First-principles data

crystal  symmetry  system  functional  remark  result
InSbSe2Te  R3m  -  HSEsol  -  calculated minimum direct energy gap 1.206 eV
Sn4C3Ge  P-4m2  -  r2SCAN  -  volume 18.8 Å3/atom
L10 FePt  P4/mmm  -0.5% biaxial strain in the (001) plane  SevenNet-0 (machine-learned potential)  -  lowest zone-centre optic mode frequency (negative when imaginary) 96.94 cm^-1
PbSnSSe  R3m  (0001) biaxial strain, ε = +1%  PBEsol  -  calculated band gap 0.00 eV
CuFeV2O6  R3  -  PBE+U  -  volume 10.4 Å3/atom
TaCoCu  Cmcm  +4.5% shear strain between [001] and [010]  PBEsol  -  average DOS within approximately ±0.4 eV of the Fermi level 1.186 states/eV per atom; DOS spin polarization near E_F -3.07 %; maximum local spin moment 0.901 μ_B; strain energy per atom 6.451 meV/atom; shearing stress (τ) 3.632 GPa
Ti2Fe4SnC  P4/mmm  at 10 GPa  WC  -  density of states at the Fermi level 0.188 states/eV per atom
Sc2S3  C2/m  +1% strain applied along the [010] axis  PBE  -  volume 21.5 Å3/atom
NbO2  C2/m  lattice fixed to that of VO2  LDA  -  average DOS within approximately ±0.4 eV of the Fermi level 0.130 states/eV per atom
Ta2MoSi6  C222  -  r2SCAN  -  unit-cell edge length a 4.706 angstrom; lattice parameter b 8.250 angstrom; unit cell dimension c 6.525 angstrom; ρ_calc 8.211 g/cm^3; mean nearest-neighbour (NN) spacing 2.550 angstrom
InAlSb2  P3m1  +2% strain applied along the [11-20] axis  LDA  without LO-TO splitting  highest-frequency Γ mode without LO–TO splitting 311 cm^-1
Sc4LiPb  P-6m2  -  PBEsol  -  volume 22.5 Å3/atom